First-principles data

[r²SCAN+rVV10 with HSE06 band edges] cubic InSb (110) with an orthorhombic Ca3SiO (001) overlayer: valence offset (film less substrate) = 0.608 eV, conduction offset (film less substrate) = 1.07 eV
[r²SCAN+rVV10 with HSE06 band edges] hexagonal MoTe2 (0001) with a tetragonal ZnF2 (100) overlayer: valence offset (film less substrate) = -5.12 eV, conduction offset (film less substrate) = -0.172 eV
[r²SCAN+rVV10 with HSE06 band edges] rhombohedral BaTiO3 (11-20) with a cubic ZnSe (110) overlayer, coincidence cell 2: valence offset (film less substrate) = 1.86 eV, conduction offset (film less substrate) = 0.539 eV
[r²SCAN+rVV10 with HSE06 band edges] orthorhombic Sb2S3 (100) with an orthorhombic BaB2Se6 (001) overlayer: valence offset (film less substrate) = -0.262 eV, conduction offset (film less substrate) = 0.543 eV
[r²SCAN+rVV10 with HSE06 band edges] tetragonal BaTiO3 (210) with an orthorhombic MoO3 (100) overlayer, coincidence cell 2: valence offset (film less substrate) = -2.30 eV, conduction offset (film less substrate) = -2.38 eV
[r²SCAN+rVV10 with HSE06 band edges] orthorhombic SrGd2O4 (101) with an orthorhombic InGaN2 (010) [wurtzite (10-10)] overlayer (remark: 4f levels left out): valence offset (film less substrate) = 2.04 eV, conduction offset (film less substrate) = -1.46 eV
[r²SCAN+rVV10 with HSE06 band edges] cubic Si (111) with a cubic Rb2PtCl6 (111) overlayer: valence offset (film less substrate) = -1.35 eV, conduction offset (film less substrate) = 0.552 eV
[r²SCAN+rVV10 with HSE06 band edges] cubic GaAs (100) with an orthorhombic In4Se3 (010) overlayer: valence offset (film less substrate) = 0.701 eV, conduction offset (film less substrate) = 0.0183 eV
[r²SCAN+rVV10 with HSE06 band edges] cubic Si (110) with an orthorhombic Bi2S3 (100) overlayer: valence offset (film less substrate) = -1.47 eV, conduction offset (film less substrate) = -0.960 eV
[r²SCAN+rVV10 with HSE06 band edges] SnSe (100) (Pnma) with an orthorhombic YCuS2 (001) overlayer: valence offset (film less substrate) = -1.30 eV, conduction offset (film less substrate) = 0.369 eV
[r²SCAN+rVV10 with HSE06 band edges] orthorhombic SrZrO3 (001) with an antiferroelectric PbZrO3 (100) overlayer, coincidence cell 3: valence offset (film less substrate) = 1.69 eV, conduction offset (film less substrate) = -0.0764 eV
[r²SCAN+rVV10 with HSE06 band edges] Pm-3m ScF3(110) on F-43m InP(110): valence offset (film less substrate) = -5.54 eV, conduction offset (film less substrate) = 1.87 eV
[r²SCAN+rVV10 with HSE06 band edges] tetragonal InGaAs2 (001) [zincblende (100)] with an antiferroelectric PbZrO3 (001) overlayer: valence offset (film less substrate) = -1.85 eV, conduction offset (film less substrate) = 1.12 eV
[r²SCAN+rVV10 with HSE06 band edges] orthorhombic AlInN2 (010) [wurtzite (10-10)] with an orthorhombic InGaN2 (010) [wurtzite (10-10)] overlayer: valence offset (film less substrate) = 0.358 eV, conduction offset (film less substrate) = -0.562 eV
[r²SCAN+rVV10 with HSE06 band edges] scheelite-type CaWO4 (001) with a tetragonal CaO2 (001) overlayer: valence offset (film less substrate) = 2.25 eV, conduction offset (film less substrate) = 1.78 eV
[r²SCAN+rVV10 with HSE06 band edges] hexagonal WSe2 (0001) with a λ-LaBO3 (100) overlayer, coincidence cell 2: valence offset (film less substrate) = -1.85 eV, conduction offset (film less substrate) = 3.47 eV
[r²SCAN+rVV10 with HSE06 band edges] monoclinic Cu2SnS3 (010) with a cubic SrTiO3 (110) overlayer: valence offset (film less substrate) = -2.58 eV, conduction offset (film less substrate) = 0.154 eV
[r²SCAN+rVV10 with HSE06 band edges] I41/amd HfSiO4(110) on P21/m Zn3Mo2O9(001): valence offset (film less substrate) = -1.07 eV, conduction offset (film less substrate) = 1.82 eV
[r²SCAN+rVV10 with HSE06 band edges] α-GaF3 (01-12) with a SiO2 (110) (I-42d) overlayer, coincidence cell 2: valence offset (film less substrate) = 1.77 eV, conduction offset (film less substrate) = 1.83 eV
[r²SCAN+rVV10 with HSE06 band edges] half-Heusler DyNiSb (110) with a tetragonal ZnGeP2 (110) overlayer (remark: 4f levels left out): valence offset (film less substrate) = -0.493 eV, conduction offset (film less substrate) = 0.943 eV
[r²SCAN+rVV10 with HSE06 band edges] Pnma YCrO3(110) on P42/mnm TiO2(101): valence offset (film less substrate) = -0.121 eV, conduction offset (film less substrate) = 0.937 eV
[r²SCAN+rVV10 with HSE06 band edges] tetragonal Ba3In2O6 (001) with a cubic CsF (100) overlayer: valence offset (film less substrate) = -2.77 eV, conduction offset (film less substrate) = 2.46 eV
[r²SCAN+rVV10 with HSE06 band edges] tetragonal SrO2 (001) with a cubic ZnS (100) overlayer: valence offset (film less substrate) = 0.958 eV, conduction offset (film less substrate) = -0.343 eV
[r²SCAN+rVV10 with HSE06 band edges] tetragonal CdZnTe2 (100) [zincblende (110)] with a tetragonal ZnF2 (110) overlayer, coincidence cell 2: valence offset (film less substrate) = -4.69 eV, conduction offset (film less substrate) = -0.0637 eV
[r²SCAN+rVV10 with HSE06 band edges] cubic AlSb (100) with a cubic ScN (100) overlayer: valence offset (film less substrate) = -0.637 eV, conduction offset (film less substrate) = -1.27 eV
[r²SCAN+rVV10 with HSE06 band edges] hexagonal InGaO3 (10-10) with an orthorhombic ZnCl2 (010) overlayer: valence offset (film less substrate) = -0.821 eV, conduction offset (film less substrate) = 1.45 eV
[r²SCAN+rVV10 with HSE06 band edges] tetragonal CdSnAs2 (100) with a monoclinic Ga2O3 (100) overlayer: valence offset (film less substrate) = -2.52 eV, conduction offset (film less substrate) = 1.36 eV
[r²SCAN+rVV10 with HSE06 band edges] hexagonal MoSe2 (0001) with a rhombohedral NaN3 (11-20) overlayer, coincidence cell 2: valence offset (film less substrate) = -0.499 eV, conduction offset (film less substrate) = 3.34 eV
[r²SCAN+rVV10 with HSE06 band edges] rhombohedral CaCN2 (01-12) with a tetragonal Ag4SiO4 (111) overlayer: valence offset (film less substrate) = -0.507 eV, conduction offset (film less substrate) = -3.56 eV
[r²SCAN+rVV10 with HSE06 band edges] cubic GaAs (100) with a cubic Na2Se (111) overlayer, coincidence cell 4: valence offset (film less substrate) = -1.32 eV, conduction offset (film less substrate) = 0.317 eV
[r²SCAN+rVV10 with HSE06 band edges] tetragonal SnO (001) with a hexagonal SrAgP (10-10) overlayer: valence offset (film less substrate) = 0.412 eV, conduction offset (film less substrate) = 1.11 eV
[r²SCAN+rVV10 with HSE06 band edges] Fm-3m LiCl(100) on R-3c TeO3(01-12): valence offset (film less substrate) = 2.49 eV, conduction offset (film less substrate) = 7.24 eV